compound, space group, functional, bulk modulus B0 [GPa]
TaMoW2, Fm-3m, PET-OMAD-S (machine-learned potential), 260
ZrPtZn2, Cmcm, GGA-PBEsol, 142
CoNi4, Immm, GGA-PBEsol, 234
LiGaS2, I-42d, B3LYP, 45
IrIn2, I4/mcm, HSE, 81
Ti3VNiZn, Imm2, GGA-PBEsol, 147
Zn4RhNi, I4/mmm, PET-OMat-S (machine-learned potential), 100
NbGe2, I4/mmm, HSE, 159
In2PdNi, P4/mmm, GGA-PBEsol, 138
Al8CoPtNi2, C2/m, PET-OMat-S (machine-learned potential), 115
ZnSiPAs, Cc, MACE-MPA-0 (machine-learned potential), 82
K2CaZnF6, Fm-3m, GGA-PBEsol, 65